Computed values

When the (100) surface of CaCo2As2 [P4/nmm] (8.1 Å film) is calculated with optPBE-vdW, the vacuum work function is 4.12 eV.